Computed values

HfAuGa (112̄0) surface (P6̄m2), 6.7 Å film | PBE | electron work function 4.46 eV
Be2MnCo (Fm-3m), (110) surface, 3.7 Å film | PBEsol | electron work function 4.69 eV
W₂MoSi₆ (010) surface (Fmmm), 7.9 Å film | PBE | electron work function 4.48 eV
In₂SbBi (P4mm), free-standing 2D crystal, 2 layers | PBE+D3(BJ) | electron work function 4.69 eV